Calculated properties

1. Fe-Pd-Cu compound FePd2Cu (space group I4/mmm), moments alternating up-down-up-down: r2SCAN+SOC magnetic moment 0.00 μB/atom
2. Ba2PtNi3 (space group R-3m): r²SCAN K0 86 GPa
3. ordered Ta0.75Nb0.25N (space group Imm2), (010)-plane biaxial strain: +0.5%: rSCAN electronic DOS in a window of about ±0.2 eV centered on the Fermi energy 0.034 states/eV per atom
4. Cr2NbVO8 (chromium niobium vanadium oxide) (space group Pmmm), in the unit cell of Ti2NbVO8: HSE06 magnetic moment 0.50 μB/atom
5. C4 Mg1 N8 Sn3 (space group R-3m): PBEsol (remark: without LO-TO splitting) highest phonon wavenumber at q = 0 (without LO–TO splitting) 1941 cm-1
6. C6H18Cr2N12 (space group R-3): vdW-DF-C09 largest atomic spin magnetic moment 2.853 μB
7. La2IrO5 (lanthanum iridium oxide) (space group I4/m), at a pressure of 7.5 GPa: r²SCAN volume change -4.787 %
8. Re3Si (rhenium silicide) (space group Fm-3m): HSE06 electronic DOS in a window of about ±0.2 eV centered on the Fermi energy 0.485 states/eV per atom, mean magnitude of the group velocity on the Fermi surface 4.617 10⁵ m/s, VRH shear modulus G 66.33 GPa, E_Hill 187.2 GPa, C11 446.0 GPa, C12 304.1 GPa
9. ZrTi3O8 (space group Pm), +2.4% uniaxial strain along [010]: PBEsol atomic volume 12.3 Å^3/atom
10. Hf-Zn-Ga compound HfZnGa2 (space group P4/mmm): MACE-MPA-0 (machine-learned potential) VRH shear modulus G 66.77 GPa, E_Hill 170.8 GPa, C11 200.1 GPa, C12 88.07 GPa, C13 93.81 GPa, C33 207.0 GPa
11. Ge1 Si1 Ti1 (space group P2/c), (010)-plane biaxial strain: -4.5%: r²SCAN atomic volume 13.8 Å^3/atom
12. Au-In compound Au2In (space group C2/m): MACE-MPA-0 (machine-learned potential) min. optical phonon freq. at Γ (imag. as negative) 35.76 cm-1
13. La2YCu3O6 (lanthanum yttrium copper oxide) (space group C2/m): HSE06 calculated minimum direct band gap 4.044 eV
14. Nb2CoNi3 (space group Cmmm): PET-OMat-S (machine-learned potential) min. optical phonon freq. at Γ (imag. as negative) 122.2 cm-1
15. Mn4P3 (space group C2/m), at 12 GPa: SOGGA electronic DOS in a window of about ±0.4 eV centered on the Fermi energy 0.826 states/eV per atom, spin polarisation near the Fermi level -10.43 %, largest atomic spin magnetic moment 2.169 μB
16. Gd3ZrO (gadolinium zirconium oxide) (space group P-4m2): r²SCAN formation energy per atom -1.12 eV/atom
17. C1 O2 (space group R-3m), at a pressure of 1.5 GPa: mTASK calculated Eg 9.76 eV
18. MgSr2PdO5 (magnesium strontium palladium oxide) (space group Immm): HSE06 calculated minimum direct band gap 1.873 eV
19. Ba1 Bi4 Br2 O6 (space group I4/mmm): BEEF-vdW atomic volume 22.1 Å^3/atom
20. Kr (space group Im-3m): r2SCAN+rVV10 atomic volume 44.4 Å^3/atom
21. Ga2TaPO8 (space group Cmmm), at 6 GPa: HSE06 atomic volume 9.4 Å^3/atom
22. Mo1 S2 Ta1 Te2 (space group R3m): TASK electronic DOS in a window of about ±0.2 eV centered on the Fermi energy 0.490 states/eV per atom
23. α-WO3 (space group P4/ncc), +1.5% [001] uniaxial strain: TPSSh calculated Eg 1.84 eV; vs experimental value: WO3 (P21/c): band gap = 2.7 eV (n-type)
24. Ti3Al7 (space group C2/m), -3.6% biaxial strain in the (001) plane: OFR2 electronic DOS in a window of about ±0.2 eV centered on the Fermi energy 0.457 states/eV per atom